Ba3Sc2WO9 (barium scandium tungsten oxide) (space group P-3m1), neutral point defect V_Ba (site 1 of 2), 30 atoms/cell / DFT-PBEsol / calculated widest gap near the Fermi level: 2.124 eV / calculated gap between filled and empty levels: 0.000 eV
Al2O3 (space group Pbcn), V substituting for Al, 1 in 16 / vdW-DF / net spin moment of the cell: 2 μB / largest spin moment on one atom: 1.772 μB
Mg-Au-Ga compound MgAu2Ga (space group P63/mmc), (10-10) facet, 3.8 Å thick / r2SCAN+SOC (remark: doubtful) / density of states within about 0.2 eV of the Fermi level: 0.341 states/eV per atom
Sc-Ni-Au compound ScNi2Au (space group P4/mmm) / vdW-DF (remark: doubtful) / density of states within about 0.4 eV of the Fermi level: 0.403 states/eV per atom